Simulation summary

rVV10 predicts that a neutral vacancy on the tellurium sublattice (V_Te) (site 2 of 7) in Zr3HfSeTe7 (Pm) (24-atom cell, chemical potentials of the pure elements) has a formation energy E_f of 2.97 eV.

r²SCAN+D3(BJ) predicts that a neutral Mg vacancy (next to 4 Mg and 4 Zn) in Mg2ScZn (F-43m) (32-atom cell, from the pure elements) (remark: doubtful) has a formation energy E_f of 1.01 eV.